First-principles data

PBEsol predicts that H diffusion along the Σ7 (321)[-111] symmetric tilt grain boundary in bcc Mo (remark: the same calculation in r2SCAN missed its lab check) has an energy change on segregation from the lowest-energy site in bulk Mo (negative if energetically favourable) of -0.82 eV. r²SCAN predicts that interphase-boundary diffusion of H along coincidence-matched Mo(110)/Ti-terminated TiN(111) (matched at 14:13 surface cells, rotated by 0.8°, TiN strained by 0.2% and -2.7%) (remark: this method missed its lab check; an idealized interface) has an energy change on segregation from the lowest-energy site in bulk Mo (negative if energetically favourable) of -1.05 eV.